Computed values

ordered Ba₀.₅Sr₀.₅ZnGe (#187) by GGA-PBE => computed band-gap energy 0.00 eV
ordered SnSi₁.₅Ge₁.₅C (#160) by r²SCAN => computed band-gap energy 0.00 eV
NiPtAsI (P3m1), at 8 GPa by GGA-PBE => computed band-gap energy 0.00 eV
cubic strontium fluoride by PBEsol+D3(BJ) => computed band-gap energy 7.00 eV
ζ-niobium pentoxide, -0.8% [010] uniaxial strain by GGA-PBE => computed band-gap energy 2.54 eV; vs measured: unstrained Nb2O5 (phase not stated): band gap 3.41 eV
ordered WVSe₀.₅Te₃.₅ (#6), in the W₂Mo₂SeTe₇ lattice by LDA => computed band-gap energy 0.00 eV
PtPdSe₃S (#4), +3% [010] uniaxial strain by HSE06@PBE => computed band-gap energy 0.67 eV
β-strontium disilicide (#141), +1.2% [001] uniaxial strain by GGA-PBEsol => computed band-gap energy 0.00 eV; vs measured: unstrained SrSi2 (SrSi2 type, P4332): band gap 0.04 eV (thermal gap from carrier density at 180-300 K, Hall carrier density)
WIrO4 (Pmmm), -1% uniaxial strain along [100] by vdW-DF-cx => computed band-gap energy 0.00 eV
ordered GeS₀.₅Te₀.₅ (#8), (001)-plane biaxial strain: +2% by r²SCAN => computed band-gap energy 0.28 eV
TaNbP2 (Pmm2), Pmm2 order with 25% unlike pairs by LAK => computed band-gap energy 0.00 eV
LaTiFe₄Si₄ (#12) by GGA-PBEsol => computed band-gap energy 0.00 eV
ZrMoCN (#160) by revPBE => computed band-gap energy 0.00 eV
SnO2 (P1) by PBE0@PBE => computed band-gap energy 4.73 eV; vs measured: SnO2 (tetragonal): band gap 3.6 eV (bulk value)
AlB₂N₃ (#38), at p = 3 GPa by HSE06@PBE => computed band-gap energy 3.56 eV
1T-hafnium diselenide by r2SCAN+rVV10 => computed band-gap energy 0.81 eV; vs measured: band gap 1.13 eV